CaAlCl6 (#225) by PET-MAD-S 1.6 (machine-learned potential) => shear modulus (Hill average) 16.34 GPa, Young's modulus (Hill average) 41.42 GPa, elastic constant C11 78.92 GPa, elastic constant C12 5.07 GPa, elastic constant C44 8.79 GPa, Poisson's ratio (Hill average) 0.268
Cd2Zn2SeTe3 (#156) by Stillinger-Weber (force field) => shear modulus (Hill average) 21.84 GPa, Young's modulus (Hill average) 57.26 GPa, elastic constant C11 79.83 GPa, elastic constant C12 37.10 GPa, elastic constant C13 33.38 GPa, elastic constant C33 86.39 GPa